Simulation summary

1. Sc4AlInN6 (Pmmm), 1 + 1 superlattice: PBE calculated band gap 0.83 eV
2. Mo2S2TeSe (R3m), 1 + 1 superlattice: PET-OMat-S+D3(BJ) (machine-learned potential) elastic constant C44 20.51 GPa, Poisson's ratio (Hill average) 0.240
3. PbCdSeS (R3m, #160): PET-OMAD-S (machine-learned potential) bulk modulus 63 GPa
4. Na₂TaNbO₆ (R3, #146): SevenNet-0 (machine-learned potential) formation energy -2.57 eV/atom
5. TaNb₂N₃ (Cm, #8): PBE volume 10.9 Å³/atom
6. CrFe (P4/nmm, #129), periodic 2/2 multilayer: SevenNet-0 (machine-learned potential) (remark: not the ground state) bulk modulus 242 GPa
7. CoIr (P-6m2), 3 + 3 superlattice: PBEsol density 16.63 g/cm³, mean distance to the nearest neighbour 2.509 Å, lattice constant a 2.648 Å, lattice constant c 12.39 Å, mean distance from Co to its 12 nearest neighbours 2.561 Å, mean distance from Ir to its 12 nearest neighbours 2.658 Å
8. ScSbSeTe₂, free-standing 2D crystal, bilayer, 180° twist, Te on top of Se: vdW-DF2 (remark: doubtful: the smearing may have much effect on the result) electron affinity 5.68 eV
9. NaLiTaNbO₆ (R3, #146), periodic 2/2 multilayer: HSE06@PBE calculated band gap 5.18 eV
10. Th₂Sn₃Bi₃ (R3̄m, #166), periodic 1/1 multilayer: PET-OMat-S (machine-learned potential) formation energy -0.36 eV/atom
11. BaSrCa₂N₂Cl₂ (R3m, #160), periodic 2/2 multilayer: PBE+D3(BJ) (remark: doubtful) hole mass (harmonic mean over directions) 3.863 m_e
12. FeCoPtNi (Pmmm, #47): PBEsol density of states within about 0.4 eV of the Fermi level 0.839 states/eV per atom, spin polarisation near the Fermi level -39.81 %, largest spin moment on one atom 2.848 μB
13. PbSiSnGe (Pm, #6), periodic 1/1 multilayer: PBE density of states within about 0.4 eV of the Fermi level 0.205 states/eV per atom
14. AlInB2Sb4 (P-4m2), 1 + 1 superlattice: PBE+D3(BJ) formation energy 0.38 eV/atom
15. TiSiO₄ (Cmmm, #65): HSE03 calculated band gap 2.37 eV
16. ScSbSe2Te, sheet, two layers, parallel, Te over a deeper Se: revTPSS calculated band gap 0.00 eV
17. Ga₂TeSe, free-standing 2D crystal, bilayer, parallel stacking, Te over Se: r2SCAN+rVV10 (remark: doubtful) ionization potential 5.71 eV
18. H₂CaCdO₂Cl₂ (P3m1, #156), periodic 3/3 multilayer: SevenNet-0 (machine-learned potential) formation energy -1.68 eV/atom
19. Pt₃Se₄Te₂, free-standing 2D crystal, bilayer, 180° twist, Se on top of Te: optB88-vdW (remark: doubtful) density of states within about 0.2 eV of the Fermi level 0.266 states/eV per atom
20. Pd₄SnPbGe₂ (P2₁, #4), periodic 2/2 multilayer: r2SCAN formation energy -0.40 eV/atom
21. TaNbAsP (Pmm2, #25), periodic 1/1 multilayer: PBE density 9.390 g/cm³, mean distance to the nearest neighbour 2.562 Å, lattice constant a 3.382 Å, lattice constant b 3.425 Å, lattice constant c 11.60 Å, mean distance from Nb to its 6 nearest neighbours 2.588 Å
22. Ga₄PAsBi₂ (Cm, #8): PET-OMat-S (machine-learned potential) elastic Debye temperature 218.6 K
23. Pt2NiPdGe4 (Pm), 1 + 1 superlattice: LDA (VWN) density of states within about 0.4 eV of the Fermi level 0.316 states/eV per atom
24. Nb₂Mo₂W₂IrPt (P1, #1), periodic 4/4 multilayer: PW91 density of states within about 0.4 eV of the Fermi level 1.008 states/eV per atom